First-principles data

chalcopyrite As<sub>2</sub>BeGe
functional: HSE06
magnetic moment: 0.00 Bohr magnetons per atom

Be<sub>2</sub>CuInTe<sub>4</sub> in I-42m, no. 121, interstitial hydrogen atom
functional: r2SCAN, against HSE06's band edges
donor depth below E<sub>c</sub>: 1.00 eV
acceptor level position above E<sub>v</sub>: 0.56 eV
energy separation between the deepest defect level and the nearest band edge: 0.56 eV
formation energy of H_i⁺ at the VBM: 1.46 eV

CaAu2O2 in I41/amd
functional: r2SCAN+rVV10
magnetic moment: 0.00 Bohr magnetons per atom

Ba<sub>4</sub>Ir<sub>4</sub>LaO<sub>24</sub>Sr<sub>3</sub>Ta<sub>4</sub>(110) surface in P-43m, no. 215
functional: r2SCAN
surface energy σ: 1.16 J m⁻²

EuNi2As2 in P4/nmm, (112) surface
functional: r2SCAN
surface energy σ: 0.94 J m⁻²

La2ThO5 in R-3m
functional: r2SCAN
calculated density: 7.77 g/cm3
decomposition energy (negative if stable): 4 meV atom⁻¹
cohesive energy per atom: 7.37 eV/atom

MgO (magnesium oxide), interstitial copper atom
functional: r2SCAN, against HSE06's band edges
donor depth below E<sub>c</sub>: 1.06 eV
energy separation between the deepest defect level and the nearest band edge: 1.06 eV

InOTi<sub>2</sub> in C2/m, no. 12, spin-paired calculation
functional: r2SCAN
calculated density: 6.43 g/cm3
cohesive energy per atom: 5.05 eV/atom
DOS at the Fermi level: 0.686 per eV per atom

BrClCs<sub>2</sub>F<sub>4</sub>Te in P-1, no. 2
functional: DD-r2SCANH with spin-orbit coupling
calculated bandgap: 6.62 eV

CaHfW2N6 in C2/c
functional: HSE06
calculated smallest direct gap: 3.20 eV
calculated band gap in the presence of spin-orbit coupling: 2.85 eV
calculated density: 7.83 g/cm3
decomposition energy (negative if stable): 19 meV atom⁻¹

Ag<sub>3</sub>Po<sub>2</sub> in P-42<sub>1</sub>m, no. 113
functional: r2SCAN
bulk modulus K: 36 GPa

YSi3 in R-3m
functional: r2SCAN+rVV10
magnetic moment: 0.00 Bohr magnetons per atom

KBa15Sr7GdAs16 in P1
functional: r2SCANh
atomic volume: 40.9 A^3/atom

NbPt in P4/mmm, (101) surface
functional: r2SCAN
work function φ: 4.77 eV

Na2ZnO2 in P63/mmc
functional: a learned potential, on a structure that the potential relaxed and DFT didn't
equilibrium volume V<sub>0</sub> from ML force field relaxation only (no DFT relaxation): 16.87 A^3/atom
MLIP formation energy (MLIP-relaxed structure, no DFT relaxation): -1.487 eV/atom
energy relative to competing phases from a machine-learning potential, on a geometry optimized with the potential but not with DFT: 140 meV atom⁻¹
experimental value: Na2ZnO2 (phase not stated): formation enthalpy = -188 kcal/mol, or -1.63 eV/atom (298 K)

CuLa<sub>4</sub>Li<sub>3</sub>O<sub>4</sub>Te<sub>4</sub> in P-42m, no. 111
functional: HSE06
calculated bandgap: 2.80 eV